With r2SCAN+rVV10, we obtain for Zr5Sn4 (space group P63/mcm) (element: Sn) a ¹¹⁹Sn IS range over all sites of 0.22 mm/s and a ¹¹⁹Sn Mössbauer quadrupole splitting ΔEQ of 1.42 mm/s.